DFT results

- NH2/NH-terminated β-Si3N4(0001) (6.0 NH2 nm⁻², 6.0 NH nm⁻²), band of the antisymmetric N-H stretch of weakly hydrogen-bonded NH2 bonded to Si (2 modes per cell) at the reacting site before the step N-H* + SiMe2(NMe2)2 → N-SiMe(NMe2)2* + CH4, cell area 1.5 nm²: rev-vdW-DF2 (remark: not checked against measurements) infrared intensity per cell for polarization perpendicular to the surface 7.2 km/mol
- OCH3-terminated α-cristobalite SiO2(101) (4.9 OCH3/nm²), reaction OMe* + SiMe3(NMe2) → NMe2* + SiMe3(OMe) (SiMe3(NMe2) = (dimethylamino)trimethylsilane), 1.63 nm² supercell: ωB97M-V//r2SCAN+rVV10 with a CCSD(T) cluster correction (remark: r2SCAN+rVV10 missed its lab check on barriers) transition-state energy relative to the separated reactants 1.19 eV